AsSc2Y (space group Cmcm) | DFT (r2SCAN) (remark: metallic, and in good metals electrons carry most of the heat) | bulk over shear modulus: 1.57 | longitudinal sound speed: 5.45 km/s | transverse sound speed: 3.20 km/s | mean sound speed: 3.55 km/s | Debye temperature: 369 K | minimum lattice thermal conductivity: 0.81 W/(m K)
B4HfMn (space group P6/mmm) | DFT (r2SCAN) (remark: metallic, and in good metals electrons carry most of the heat) | bulk over shear modulus: 1.12 | longitudinal sound speed: 7.60 km/s | transverse sound speed: 4.85 km/s | mean sound speed: 5.33 km/s | Debye temperature: 767 K | minimum lattice thermal conductivity: 2.2 W/(m K)
C-type iron(III) metaphosphate | r2SCAN+U | bulk over shear modulus: 1.16 | longitudinal sound speed: 6.34 km/s | transverse sound speed: 4.01 km/s | mean sound speed: 4.42 km/s | Debye temperature: 570 K | minimum lattice thermal conductivity: 1.5 W/(m K)
Ca2Se3Sr (space group Immm) | r2SCAN+rVV10 | bulk over shear modulus: 1.48 | longitudinal sound speed: 4.87 km/s | transverse sound speed: 2.90 km/s | mean sound speed: 3.21 km/s | Debye temperature: 317 K | minimum lattice thermal conductivity: 0.65 W/(m K)
ordered CaMg0.5Zn0.5 (space group P4/mmm) | DFT (r2SCAN) (remark: metallic, and in good metals electrons carry most of the heat) | bulk over shear modulus: 1.62 | longitudinal sound speed: 4.65 km/s | transverse sound speed: 2.71 km/s | mean sound speed: 3.00 km/s | Debye temperature: 296 K | minimum lattice thermal conductivity: 0.61 W/(m K)
BiLaTe (space group Pnma) | r2SCAN+rVV10 | bulk over shear modulus: 1.68 | longitudinal sound speed: 3.52 km/s | transverse sound speed: 2.03 km/s | mean sound speed: 2.25 km/s | Debye temperature: 209 K | minimum lattice thermal conductivity: 0.41 W/(m K)
Ag3Mg4Rh (space group P4/mmm) | DFT (r2SCAN) (remark: metallic, and in good metals electrons carry most of the heat) | bulk over shear modulus: 1.99 | longitudinal sound speed: 4.62 km/s | transverse sound speed: 2.53 km/s | mean sound speed: 2.83 km/s | Debye temperature: 326 K | minimum lattice thermal conductivity: 0.81 W/(m K)
ordered RbBr0.2Cl0.8 (space group C2/m) | r2SCAN+rVV10 | bulk over shear modulus: 2.12 | longitudinal sound speed: 3.12 km/s | transverse sound speed: 1.68 km/s | mean sound speed: 1.87 km/s | Debye temperature: 169 K | minimum lattice thermal conductivity: 0.33 W/(m K)
AsSbSr3 (space group P21/c) | r2SCAN+rVV10 | bulk over shear modulus: 1.79 | longitudinal sound speed: 3.69 km/s | transverse sound speed: 2.09 km/s | mean sound speed: 2.32 km/s | Debye temperature: 211 K | minimum lattice thermal conductivity: 0.41 W/(m K)
BMg2O5Rh (space group Pbam) | DFT (r2SCAN) | bulk over shear modulus: 1.96 | longitudinal sound speed: 7.97 km/s | transverse sound speed: 4.39 km/s | mean sound speed: 4.90 km/s | Debye temperature: 685 K | minimum lattice thermal conductivity: 2.1 W/(m K)
NbTeTi2 (space group P4/mmm) | DFT (r2SCAN) (remark: metallic, and in good metals electrons carry most of the heat) | bulk over shear modulus: 1.95 | longitudinal sound speed: 5.59 km/s | transverse sound speed: 3.09 km/s | mean sound speed: 3.44 km/s | Debye temperature: 389 K | minimum lattice thermal conductivity: 0.94 W/(m K)
Al2Cu2La (space group I4/mmm) | DFT (r2SCAN) (remark: metallic, and in good metals electrons carry most of the heat) | bulk over shear modulus: 2.17 | longitudinal sound speed: 5.04 km/s | transverse sound speed: 2.70 km/s | mean sound speed: 3.01 km/s | Debye temperature: 338 K | minimum lattice thermal conductivity: 0.83 W/(m K)
CoPTa2 (space group P21/m) | DFT (r2SCAN) (remark: metallic, and in good metals electrons carry most of the heat) | bulk over shear modulus: 1.89 | longitudinal sound speed: 5.69 km/s | transverse sound speed: 3.17 km/s | mean sound speed: 3.53 km/s | Debye temperature: 434 K | minimum lattice thermal conductivity: 1.1 W/(m K)
Ag5Ca4Cu2 (space group P2/m) | DFT (r2SCAN) (remark: metallic, and in good metals electrons carry most of the heat) | bulk over shear modulus: 2.52 | longitudinal sound speed: 3.73 km/s | transverse sound speed: 1.90 km/s | mean sound speed: 2.13 km/s | Debye temperature: 224 K | minimum lattice thermal conductivity: 0.52 W/(m K)
Ca3InPd8 (space group R3m) | DFT (r2SCAN) (remark: metallic, and in good metals electrons carry most of the heat) | bulk over shear modulus: 2.89 | longitudinal sound speed: 4.43 km/s | transverse sound speed: 2.16 km/s | mean sound speed: 2.42 km/s | Debye temperature: 273 K | minimum lattice thermal conductivity: 0.70 W/(m K)
In2Sc3Zr3 (space group Pmmm) | DFT (r2SCAN) (remark: metallic, and in good metals electrons carry most of the heat) | bulk over shear modulus: 1.67 | longitudinal sound speed: 4.90 km/s | transverse sound speed: 2.82 km/s | mean sound speed: 3.14 km/s | Debye temperature: 330 K | minimum lattice thermal conductivity: 0.73 W/(m K)
CoGa6La2 (space group Fm-3m) | DFT (r2SCAN) (remark: metallic, and in good metals electrons carry most of the heat) | bulk over shear modulus: 1.81 | longitudinal sound speed: 4.33 km/s | transverse sound speed: 2.44 km/s | mean sound speed: 2.72 km/s | Debye temperature: 301 K | minimum lattice thermal conductivity: 0.71 W/(m K)
AsCo8Ga3Mn4 (space group R-3m) | DFT (r2SCAN) (remark: metallic, and in good metals electrons carry most of the heat) | bulk over shear modulus: 1.93 | longitudinal sound speed: 6.16 km/s | transverse sound speed: 3.41 km/s | mean sound speed: 3.80 km/s | Debye temperature: 502 K | minimum lattice thermal conductivity: 1.4 W/(m K)
In4Rh5Sn (space group P4/mmm) | DFT (r2SCAN) (remark: metallic, and in good metals electrons carry most of the heat) | bulk over shear modulus: 2.96 | longitudinal sound speed: 4.72 km/s | transverse sound speed: 2.28 km/s | mean sound speed: 2.56 km/s | Debye temperature: 299 K | minimum lattice thermal conductivity: 0.80 W/(m K)
Ag2CdSe2SnTe2 (space group Fmm2) | r2SCAN+rVV10 | bulk over shear modulus: 3.98 | longitudinal sound speed: 3.27 km/s | transverse sound speed: 1.42 km/s | mean sound speed: 1.60 km/s | Debye temperature: 153 K | minimum lattice thermal conductivity: 0.35 W/(m K)
ordered Sc0.5Al0.5N (space group Pmc21) | DFT (r2SCAN) | bulk over shear modulus: 2.80 | longitudinal sound speed: 8.28 km/s | transverse sound speed: 4.07 km/s | mean sound speed: 4.57 km/s | Debye temperature: 592 K | minimum lattice thermal conductivity: 1.7 W/(m K)
V6GeP (space group Pm-3) | DFT (r2SCAN) (remark: metallic, and in good metals electrons carry most of the heat) | bulk over shear modulus: 1.94 | longitudinal sound speed: 7.29 km/s | transverse sound speed: 4.03 km/s | mean sound speed: 4.49 km/s | Debye temperature: 572 K | minimum lattice thermal conductivity: 1.6 W/(m K)
Bi2La4S9 (space group Pnma) | r2SCAN+rVV10 | bulk over shear modulus: 2.23 | longitudinal sound speed: 4.55 km/s | transverse sound speed: 2.41 km/s | mean sound speed: 2.69 km/s | Debye temperature: 276 K | minimum lattice thermal conductivity: 0.62 W/(m K)
Mn15O20Br6 (space group Fm-3m) | r2SCAN+U | bulk over shear modulus: 2.14 | longitudinal sound speed: 6.59 km/s | transverse sound speed: 3.54 km/s | mean sound speed: 3.95 km/s | Debye temperature: 493 K | minimum lattice thermal conductivity: 1.3 W/(m K)